Calculated properties

At the hybrid DFT (HSE06) level, Si on Ga's site with added H near the interface of Al2O3 on GaN(0001) (6.1 Å into the GaN from interface 1, the Ga face, (0001), of GaN against Al2O3) (remark: one site in one model; the passivant doesn't stay bonded at the defect; this method missed its lab check) shows a transition level above valence band of GaN (+2/0) of 2.43 eV.
At the hybrid DFT (HSE06) level, V_O near the SiO₂/GaN(11̄00) interface (0.7 Å into the amorphous SiO2 from interface 1, at a site bonded to 1 Ga + 1 Si) (remark: one site in one model; this method missed its lab check) shows a transition level above valence band of GaN (+2/+1) of 0.32 eV, a transition level below conduction band of GaN (+2/+1) of 2.89 eV, a transition level above valence band of amorphous SiO2 (+2/+1) of 1.24 eV, a transition level below conduction band of amorphous SiO2 (+2/+1) of 6.24 eV, a transition level above valence band of GaN (+1/0) of 1.20 eV and a transition level below conduction band of GaN (+1/0) of 2.01 eV.
At the TASK level, Si on Ga's site with added H near the interface of Si3N4 on the polar faces of GaN (3.3 Å into the GaN from interface 1, the Ga face, (0001), of GaN against Si3N4) (remark: one site in one model; the passivant doesn't stay bonded at the defect; its depth differs with its charge; the same calculation in HSE06 missed its lab check) shows a transition level above valence band of GaN (+2/+1) of 2.12 eV and a transition level above valence band of GaN (+1/0) of 2.26 eV.